Calculated properties

NaGd(NH2)4 (C2/c); DFT-r2SCAN; Na-site Vzz -1.16 ×10²¹ V/m²; asymmetry parameter η of the Na EFG tensor 0.20; magnitude of e²qQ/h at the Na site 2.92 MHz; highest NQR transition frequency for Na 1.47 MHz; Gd-site Vzz -6.49 ×10²¹ V/m²; asymmetry parameter η of the Gd EFG tensor 0.95
Bi1 Ca1 F6 K1 (P-6); DFT-r2SCAN; K-site Vzz 3.30 ×10²¹ V/m²; asymmetry parameter η of the K EFG tensor 0.00; magnitude of e²qQ/h at the K site 4.80 MHz; highest NQR transition frequency for K 2.40 MHz; Ca-site Vzz -3.23 ×10²¹ V/m²; asymmetry parameter η of the Ca EFG tensor 0.00
Ge1 Ir2 Na2 S6 (C2/m); DFT-r2SCAN; Na-site Vzz -0.28 ×10²¹ V/m²; asymmetry parameter η of the Na EFG tensor 0.34; magnitude of e²qQ/h at the Na site 0.700 MHz; highest NQR transition frequency for Na 0.357 MHz; Ge-site Vzz 6.13 ×10²¹ V/m²; asymmetry parameter η of the Ge EFG tensor 0.46
SrMgIr (Pnma); DFT-r2SCAN; Sr-site Vzz 2.34 ×10²¹ V/m²; asymmetry parameter η of the Sr EFG tensor 0.08; magnitude of e²qQ/h at the Sr site 17.3 MHz; highest NQR transition frequency for Sr 2.88 MHz; Mg-site Vzz -0.28 ×10²¹ V/m²; asymmetry parameter η of the Mg EFG tensor 0.78
Ti3 V2 Zn1 (P4/mmm); DFT-r2SCAN; V-site Vzz 1.16 ×10²¹ V/m²; asymmetry parameter η of the V EFG tensor 0.00; magnitude of e²qQ/h at the V site 1.46 MHz; highest NQR transition frequency for V 0.314 MHz; Zn-site Vzz -1.31 ×10²¹ V/m²; asymmetry parameter η of the Zn EFG tensor 0.00
Ba1 Br6 Pu1 (R-3); r2SCAN+U; Ba-site Vzz 0.26 ×10²¹ V/m²; asymmetry parameter η of the Ba EFG tensor 0.00; magnitude of e²qQ/h at the Ba site 1.51 MHz; highest NQR transition frequency for Ba 0.755 MHz; Br-site Vzz 13.4 ×10²¹ V/m²; asymmetry parameter η of the Br EFG tensor 0.25
Au2 Rh1 Y1 (I-4m2); DFT-r2SCAN; Y-site Vzz -2.64 ×10²¹ V/m²; asymmetry parameter η of the Y EFG tensor 0.00; Rh-site Vzz 7.48 ×10²¹ V/m²; asymmetry parameter η of the Rh EFG tensor 0.00
Ni4 Pt7 Ti1 (P-1); DFT-r2SCAN; Ti-site Vzz 2.12 ×10²¹ V/m²; asymmetry parameter η of the Ti EFG tensor 0.43; magnitude of e²qQ/h at the Ti site 12.6 MHz; highest NQR transition frequency for Ti 2.66 MHz
Be1 Ge2 O7 Sr2 (P-42₁m); DFT-r2SCAN; Sr-site Vzz -5.87 ×10²¹ V/m²; asymmetry parameter η of the Sr EFG tensor 0.61; magnitude of e²qQ/h at the Sr site 43.3 MHz; highest NQR transition frequency for Sr 6.99 MHz; Be-site Vzz 0.153 ×10²¹ V/m²; asymmetry parameter η of the Be EFG tensor 0.00
Cl6 Na1 Rb2 Tl1 (P2₁/c); r2SCAN+rVV10; Rb-site Vzz 1.68 ×10²¹ V/m²; asymmetry parameter η of the Rb EFG tensor 0.58; magnitude of e²qQ/h at the Rb site 5.41 MHz; highest NQR transition frequency for Rb 2.85 MHz; Na-site Vzz -0.089 ×10²¹ V/m²; asymmetry parameter η of the Na EFG tensor 0.65
Np1 O6 Y1 Zn1 (P-31c); DFT-r2SCAN; Np-site Vzz 6.91 ×10²¹ V/m²; asymmetry parameter η of the Np EFG tensor 0.00; O-site Vzz -3.22 ×10²¹ V/m²; asymmetry parameter η of the O EFG tensor 0.60; magnitude of e²qQ/h at the O site 1.99 MHz; highest NQR transition frequency for O 0.562 MHz
C6H18N8O6S2 (P-1); r2SCAN+rVV10; S-site Vzz 21.3 ×10²¹ V/m²; asymmetry parameter η of the S EFG tensor 0.68; magnitude of e²qQ/h at the S site 35.7 MHz; highest NQR transition frequency for S 19.2 MHz